DFT results

RPBE run on HfCoNiSi₂ [I4̄m2, #119], biaxially strained by +3.6% in the (110) plane, cell otherwise fixed finished: DOS near EF (about ±0.2 eV) = 0.592 states/eV per atom, DOS spin polarization near EF = 5.44 %, largest local magnetic moment (spin contribution) = 0.560 μB
LDA run on TiAg [P6̄m2, #187], external pressure of 7.5 GPa finished: DOS near EF (about ±0.2 eV) = 1.145 states/eV per atom, ⟨vF⟩ = 2.845 10⁵ m/s
GGA-PBE run on BaMnPBi [I4/mmm, #139], under uniaxial strain of -3% in the [001] direction (remark: not the ground state) finished: DOS near EF (about ±0.2 eV) = 0.688 states/eV per atom, DOS spin polarization near EF = -17.66 %, largest local magnetic moment (spin contribution) = 3.390 μB, strain energy = 4.993 meV per atom, uniaxial normal stress (compression negative) = -1.751 GPa
GGA-PBE run on ZrSiCSn, sheet finished: DOS near EF (about ±0.2 eV) = 1.008 states/eV per atom
GGA-PBE run on Cr₂PbGeI₂, freestanding sheet, ε_biax = +1.5% in plane (remark: doubtful) finished: DOS near EF (about ±0.2 eV) = 0.410 states/eV per atom, DOS spin polarization near EF = 66.15 %
GGA-PBE run on Sc₂RuFeO₆ [R3, #146] finished: DOS near EF (about ±0.2 eV) = 0.587 states/eV per atom, largest local magnetic moment (spin contribution) = 3.647 μB
LAK run on Li₃In [Fm3̄m, #225] finished: DOS near EF (about ±0.2 eV) = 0.365 states/eV per atom, ⟨vF⟩ = 9.320 10⁵ m/s
LDA run on Co₂NiSi₆ [I4/mmm, #139], +2% isotropic strain within the (100) plane finished: DOS near EF (about ±0.2 eV) = 0.276 states/eV per atom